First-principles data

Task: estimate the PET-OMat-S (machine-learned potential) result for the point defect Ni_Ir in Fe3Ir [P4/mmm] (1 in 8).
Answer: substitution energy 0.26 eV